DFT results

When RbKHgTe (I-4m2) is calculated with r2SCAN meta-GGA, the ε(0) is 12.2.